DFT results

According to a learned potential, in random cells that it relaxed and DFT didn't, BaZn$_{3}$Al$_{2}$ (Cmcm, orthorhombic) (pair: Al Zn) has a MLIP ordering energy (MLIP-relaxed cells, no DFT relaxation) of 16 meV atom⁻¹.

According to a learned potential, in random cells that it relaxed and DFT didn't, HfZrTi$_{2}$As$_{2}$ (I4mm, tetragonal) (pair: Hf Zr) has a MLIP ordering energy (MLIP-relaxed cells, no DFT relaxation) of 0.0 meV atom⁻¹.

At the a learned potential, in random cells that it relaxed and DFT didn't level, Cu$_{2}$GaAlS$_{4}$ (I-4, tetragonal) (pair: Al Ga) shows a MLIP ordering energy (MLIP-relaxed cells, no DFT relaxation) of -1 meV atom⁻¹.

According to a learned potential, in random cells that it relaxed and DFT didn't, Ti$_{3}$Zn$_{2}$Ga (Cmmm, orthorhombic) (pair: Ga Zn) has a MLIP ordering energy (MLIP-relaxed cells, no DFT relaxation) of 4 meV atom⁻¹.

According to a learned potential, in random cells that it relaxed and DFT didn't, Hf$_{2}$CN (R-3m, rhombohedral) (pair: C N) has a MLIP ordering energy (MLIP-relaxed cells, no DFT relaxation) of 4 meV atom⁻¹.

At the a learned potential, in random cells that it relaxed and DFT didn't level, Al2BiAs (I-42d) (pair: As Bi) shows a MLIP ordering energy (MLIP-relaxed cells, no DFT relaxation) of 17 meV atom⁻¹.

According to a learned potential, in random cells that it relaxed and DFT didn't, Sc$_{3}$TiN$_{4}$ (Cmmm, orthorhombic) (pair: Sc Ti) has a MLIP ordering energy (MLIP-relaxed cells, no DFT relaxation) of 1 meV atom⁻¹.

At the a learned potential, in random cells that it relaxed and DFT didn't level, Mg4ZnO5 (C2/m) (pair: Mg Zn) shows a MLIP ordering energy (MLIP-relaxed cells, no DFT relaxation) of 0.0 meV atom⁻¹.